Computed values

As dangling bond (backed by one Al, one Ga and one In) with added S near the interface of Al2O3 on As-terminated In0.5Ga0.5As(001), 0.8 Å from interface 2 on the In0.5Ga0.5As side, bottom As-terminated In0.5Ga0.5As(001) surface in contact with Al2O3
functional: r2SCAN
remark: one site in one model; a lower structure may be missing; the passivant also bonds to other atoms; a nearby site is lower; a lower state of another sort isn't counted; the same calculation in HSE06 missed its lab check
0/-1 CTL relative to the In0.5Ga0.5As VBM: 0.02 eV